Simulation summary

stannite Cu2ZnSiTe4 (I-42m), +1.5% uniaxial strain along [110], other dimensions held by GGA-PBEsol → lowest optical phonon at the zone centre (negative if imaginary) 53.88 cm⁻¹
Ge₃SeTe₂ (#156) by GGA-PBEsol → lowest optical phonon at the zone centre (negative if imaginary) 62.13 cm⁻¹
PdCsCl₃ (#12) by GGA-PBEsol → lowest optical phonon at the zone centre (negative if imaginary) 24.58 cm⁻¹, mean electronic relative permittivity 3.278, long-wavelength refractive index (mean over directions) 1.811
ordered In₀.₇₅Ga₀.₂₅As₀.₂₅Sb₀.₇₅ (#6), keeping the In₃GaPSb₃ lattice by r²SCAN → lowest optical phonon at the zone centre (negative if imaginary) 29.73 cm⁻¹
FeZr₃O (#221), keeping the Zr₃TiO lattice by GGA-PBEsol → lowest optical phonon at the zone centre (negative if imaginary) 91.53 cm⁻¹
cubic ZrMnF₆, -0.5% (001) biaxial strain by PET-OMat-S (machine-learned potential) → lowest optical phonon at the zone centre (negative if imaginary) -30.93 cm⁻¹
Zr2Pt2GaSb (I-42d), at 2 GPa by r²SCAN → lowest optical phonon at the zone centre (negative if imaginary) 100.2 cm⁻¹
Ag₃Zr₆TiHf₂ (#65), -1.5% (001) biaxial strain by GGA-PBEsol → lowest optical phonon at the zone centre (negative if imaginary) 83.92 cm⁻¹
InMgBr₂Cl (#123), +3% strain along [110], no Poisson relaxation by LDA → lowest optical phonon at the zone centre (negative if imaginary) -41.70 cm⁻¹
TiBaP₂S₈ (#147), +3% (0001) biaxial strain by r²SCAN → lowest optical phonon at the zone centre (negative if imaginary) 46.44 cm⁻¹
Ti₂Hf₂O (#164), keeping the Hf₂Zr₂O lattice by HISS → lowest optical phonon at the zone centre (negative if imaginary) 60.15 cm⁻¹
PdPtRuTa (#47) by r²SCAN (remark: doubtful: differences from other cells or methods may come from unequal k-meshes, smearings or other settings) → lowest optical phonon at the zone centre (negative if imaginary) 96.46 cm⁻¹
AgAl7 (P-1) by PET-OMAD-S (machine-learned potential) → lowest optical phonon at the zone centre (negative if imaginary) 84.17 cm⁻¹
TiNBr (#166), -2% [112̄0] uniaxial strain by rVV10 → lowest optical phonon at the zone centre (negative if imaginary) 76.31 cm⁻¹
PbSnTe2 (R3m), -2.4% uniaxial strain along [1-100] by GGA-PBEsol → lowest optical phonon at the zone centre (negative if imaginary) 53.53 cm⁻¹
AlRbCs₂F₆ (#225) by GGA-PBEsol → lowest optical phonon at the zone centre (negative if imaginary) 45.83 cm⁻¹, mean electronic relative permittivity 2.296, long-wavelength refractive index (mean over directions) 1.515, birefringence (extraordinary less ordinary index) 0.000
Al₃GaBP₅ (#160), +2% (0001) biaxial strain by GGA-PBEsol → lowest optical phonon at the zone centre (negative if imaginary) 65.96 cm⁻¹
AuRbF₆ (#166), keeping the CsAuF₆ lattice by r²SCAN → lowest optical phonon at the zone centre (negative if imaginary) -26.64 cm⁻¹, mean electronic relative permittivity 2.185, long-wavelength refractive index (mean over directions) 1.478, birefringence (extraordinary less ordinary index) 0.031
InAgAuPd (#119) by HSE → lowest optical phonon at the zone centre (negative if imaginary) 85.56 cm⁻¹
Rb2SeBr4 (I4/mmm) by optB88-vdW → lowest optical phonon at the zone centre (negative if imaginary) 23.23 cm⁻¹
Cs2ThPbSeS3 (Pm) by r²SCAN → lowest optical phonon at the zone centre (negative if imaginary) 33.94 cm⁻¹, mean electronic relative permittivity 5.189, long-wavelength refractive index (mean over directions) 2.278
anatase TiO₂, +1.6% [001] uniaxial strain by GFN1-xTB (tight binding) → lowest optical phonon at the zone centre (negative if imaginary) -99.86 cm⁻¹
MgSO4 (F-43m) by GGA-PBEsol → lowest optical phonon at the zone centre (negative if imaginary) -65.68 cm⁻¹
AuAsTe (#8) by optB88-vdW → lowest optical phonon at the zone centre (negative if imaginary) 50.31 cm⁻¹